Computed values

FeKF4 (Cmcm, #63) by r2SCAN+U fit to orders -> width of the magnon spectrum from mapping the energies of magnetic orders onto a spin model 38 meV, θ_CW (fit to energies of magnetic configurations) -381 K, magnon speed from a fit to the energies of magnetic configurations 17.3 km s⁻¹, mean-field Néel temperature T_N from energy mapping 372 K [observed: FeKF4 (phase not stated): Curie-Weiss temperature = -250 K (approximate value)]
Co2CsF7 (Pmc21, #26) by r2SCAN+U fit to orders -> width of the magnon spectrum from mapping the energies of magnetic orders onto a spin model 70 meV, θ_CW (fit to energies of magnetic configurations) -563 K, magnon speed from a fit to the energies of magnetic configurations 25.2 km s⁻¹, mean-field Néel temperature T_N from energy mapping 543 K
MnPO4 (C2/c) by r2SCAN fit to orders -> width of the magnon spectrum from mapping the energies of magnetic orders onto a spin model 8 meV, θ_CW (fit to energies of magnetic configurations) 34 K, spin-wave stiffness constant from a fit to the energies of magnetic configurations 17 meV Å² [observed: MnPO4 (phase not stated): Curie-Weiss temperature = -53 K]
PdCoTl2F6 (P4/mmm, #123) by r2SCAN+U fit to orders -> width of the magnon spectrum from mapping the energies of magnetic orders onto a spin model 414 meV, magnon speed from a fit to the energies of magnetic configurations 25.7 km s⁻¹